When a neutral lanthanum-on-indium antisite defect (La_In) (12-fold site) in LaCoIn5 [P4/mmm] (28 atoms/cell) is calculated with DFT (PBEsol), the DOS within ~0.4 eV of E_F is 0.605 states/eV per atom.

When ZrRuFeSn(110) surface [F-43m] (d_slab = 4.4 Å) is calculated with MACE-MPA-0 (machine-learned potential), the surface energy γ is 1.5 J m⁻².

We ran HSE06 hybrid DFT on MgZn3S2Te2 [Pm] and found that its average electron effective mass is 0.18 m0.

When a mercury atom occupying an aluminum lattice site (Hg_Al) in langasite-type Ca3Al3Si2NbO14 (1 out of 6) is calculated with HSE06 hybrid DFT, the calculated max. energy gap near E_F is 3.295 eV, the calculated HOMO-LUMO gap is 1.448 eV, the total magnetic moment per cell is 1 μB and the largest atomic spin magnetic moment is 0.262 μB.

We ran HSE06 hybrid DFT on a tin atom occupying an antimony lattice site (Sn_Sb) in Y4SbAsSe2 [P2/m] (1 out of 4) and found that its substitution energy is 0.9 eV.

When a film, in (110) orientation, of SrCaMgP2 (thickness ≈ 8 Å, indices referred to the ordered cell, Ba substituted for the outermost Ca) is calculated with MGGAC, the ionisation energy is 2.4 eV.

We ran PET-OMat-S (machine-learned potential) on the (010) surface of RuCo2Ni2Al5 [Amm2] (6.0 Å film) and found that its surface energy γ is 1.9 J m⁻².

When RbLiSe(100) surface [P4/nmm] (d_slab = 11.4 Å) is calculated with DFT (PBEsol), the EA is 1.9 eV.

We ran DFT (PBEsol) on FeB [I4_1/amd] and found that its net spin moment is 0.7 μ_B/atom. When FeB (FeB type, Pnma) is measured, the saturation moment per atom is 0.56 μB (bulk magnetic measurements).

When a neutral copper-on-iridium antisite defect (Cu_Ir) in La2Ir2Cu [C2/m] (30 atoms/cell) is calculated with HSE06 hybrid DFT, the DOS within ~0.4 eV of E_F is 0.481 states/eV per atom.

We ran r2SCAN+SOC on HgGeS(11-20) surface [P3m1] (d_slab = 8.9 Å) and found that its EA is 4.4 eV.

We ran SCAN on a carbon atom occupying a nitrogen lattice site (C_N) in pyrite-type GeN2 (1 out of 16) (remark: doubtful: it includes the strain energy of another functional's geometry) and found that its substitution energy is 1.6 eV.

When Ti3MoIr2 [Cmmm] is calculated with DFT (PBEsol), the E_form is -0.7 eV per atom.

When LaRhNP [P4/nmm] is calculated with DFT (PBEsol), the volume per atom is 16 Å³/atom.

When MgScTi4Ni6 [I4/mmm] is calculated with DFT (PBEsol), the DOS within ~0.4 eV of E_F is 1.033 states/eV per atom and the ScTi2Ni3–MgTi2Ni3 mixing energy (P4/mmm endmembers as reference) is -3.646 meV per atom.

When CaAg2Al2 [P4/nmm] is calculated with HSE06 hybrid DFT, the calculated band gap is 0.0 eV.

We ran BLYP on LaCoC(001) surface [P2_1/c] (d_slab = 11.1 Å) and found that its work function is 2.4 eV.

When Sn2Ge6Se3Te5 [Pm] is calculated with PET-MAD-S 1.6 (machine-learned potential), the E_form is -0.1 eV per atom.

We ran HSE06 hybrid DFT on CaPt2(10-10) surface [P6_3/mmc] (d_slab = 4.6 Å) and found that its calculated band gap is 0.0 eV.

When Ca4Nb4SnGe3 [Amm2] is calculated with vdW-DF2 (remark: doubtful: it includes the strain energy of another functional's geometry), the CaNbGe–CaNbSn mixing energy (I4/mmm endmembers as reference) is 10.07 meV per atom.

We ran HSE06 hybrid DFT on an iron atom occupying a chromium lattice site (Fe_Cr) (site 2 of 2) in RbCrCl3 [C2/c] (1 out of 8) (remark: not the ground state) and found that its cell parameter a is 12.45 Å, its b-axis lattice constant is 7.123 Å, its length of lattice vector c is 12.90 Å, its ⟨d⟩ from the doped site to its 4 NNs is 2.478 Å and its volume change per atom is -0.631 %.

We ran TM on Al2BP2As [P3m1] and found that its average electron effective mass is 0.35 m0.

When Zr5TaZn4(110) surface [P4/mmm] (d_slab = 9.4 Å) is calculated with BEEF-vdW, the work function is 4.1 eV.

When a cerium atom occupying a tantalum lattice site (Ce_Ta) (3-fold site) in TaN [P-62m] (1 out of 18) is calculated with mBEEF (remark: doubtful: the average over energy may be far from the value at the Fermi level itself, and can even change the other way), the DOS within ~0.4 eV of E_F is 0.218 states/eV per atom.

We ran r2SCAN meta-GGA on Sc6RuGe2(10-10) surface [P-62m] (d_slab = 6.2 Å) and found that its DOS within ~0.2 eV of E_F is 0.779 states/eV per atom.

When HgZn4S3Se2 [Imm2] is calculated with HSE06 hybrid DFT, the calculated smallest valence-to-conduction band gap at the same k-point is 1.990 eV.

We ran r2SCAN+D3(BJ)-ATM on a sulfur atom occupying a phosphorus lattice site (S_P) (site 2 of 2) in Ga6P5As [P31m] (1 out of 15) and found that its calculated max. energy gap near E_F is 1.374 eV and its calculated HOMO-LUMO gap is 0.000 eV.

We ran rMS-RPBEl on a neutral iron vacancy (V_Fe) in FeIr6Pt [P4/mmm] (32 atoms/cell) (remark: doubtful) and found that its total magnetic moment per cell is 7.839 μB.

We ran optB86b-vdW on NbW2S3Se3 [P3m1] and found that its DOS within ~0.4 eV of E_F is 0.265 states/eV per atom.

When a neutral selenium vacancy (V_Se) (next to 1 Al and 1 Ga) in In4Ga3AlSe8 [P-42m] (32 atoms/cell) is calculated with DFT-LDA, the DOS within ~0.4 eV of E_F is 0.170 states/eV per atom.

When MoPd3 [I4/mmm] is calculated with HSE06 hybrid DFT, the DOS within ~0.2 eV of E_F is 0.512 states/eV per atom and the Fermi velocity averaged over the Fermi surface is 5.605 10⁵ m/s.

We ran HSE06 hybrid DFT on a neutral nickel vacancy (V_Ni) in Pt2Ni2Cu2Al9 [P-3m1] (supercell size: 45 atoms, reference: pure elements) (remark: doubtful: it includes the strain energy of another functional's geometry) and found that its formation enthalpy is 2.4 eV.